When Al vacancy in CaAlSiO4F in C2/c (in the growth that favours it most) is calculated with r2SCAN with HSE06 band edges (remark: further charges may be stable), the E$_{form}$ (E$_F$ at midgap) is 2.14 eV.
We ran r2SCAN+rVV10 on the point defect V$_{\mathrm{Si}}^{×}$ in SiAsTe$_3$ in R-3, No. 148 (Si-rich) and found that its ΔE$_f$ without atomic relaxation is 2.81 eV and its Δμ$_{tot}$ is 0.0 Bohr magnetons.